DFT results

Task: estimate the r2SCAN+U result for trigonal CoSb₂O₆ (P3̄1m, no. 162).
Answer: energy separation to the next valence band of the same spin 0.00 eV

Task: estimate the r2SCAN result for orthorhombic Ra₂CuO₃ (Immm, no. 71).
Answer: energy separation to the next valence band of the same spin 0.62 eV

Q: What does r2SCAN give for rhombohedral Pa₂AmO₇ (R3̄m, no. 166)?
A: The energy separation to the next valence band of the same spin is 0.18 eV.

Q: What does r2SCAN+U give for orthorhombic Ag₂NiCl₄ (Cmmm, no. 65)?
A: The energy separation to the next valence band of the same spin is 0.01 eV.

Task: estimate the r2SCAN+U result for monoclinic Eu₂NbVO₆ (P2₁/c, no. 14).
Answer: energy separation to the next valence band of the same spin 0.07 eV

Q: What does r2SCAN give for TlFeVSe3 (P21/m)?
A: The energy separation to the next valence band of the same spin is 0.02 eV.

Q: What does r2SCAN give for orthorhombic Na₂CoSe₂ (Ibam, no. 72)?
A: The energy separation to the next valence band of the same spin is 0.15 eV.

Q: What does r2SCAN+U give for cubic Mn₃B₇O₁₃Br (F4̄3c, no. 219)?
A: The energy separation to the next valence band of the same spin is 0.00 eV.